AlMe2Cl adsorbed on amorphous SiO2 with 4.1 OH per nm², non-dissociative adsorption, θ = 0.69 nm⁻² by rev-vdW-DF2//r2SCAN+rVV10 (remark: the same calculation in r2SCAN+rVV10 missed its lab check; one small patch, and a learned potential made the glass; counts from the monomer, though the vapour can be largely dimers; the surface is metastable, as it has a lower form) -> adsorption energy, negative when adsorption is favourable -1.37 eV